Simulation summary

[TPSS] CoFeNiPt (No. 47) (remark: doubtful): average v_F = 3.973 10⁵ m/s
[r²SCAN] CoFe2Ni (Pmm2), on the lattice of CoPd2Ni (remark: doubtful): average v_F = 2.627 10⁵ m/s
[GGA-PBEsol] Mo2PtRh (No. 25), -0.8% biaxial strain in the (100) plane (remark: doubtful): average v_F = 4.226 10⁵ m/s
[TPSS] rock-salt AgF, +1.2% uniaxial strain along [001]: average v_F = 2.195 10⁵ m/s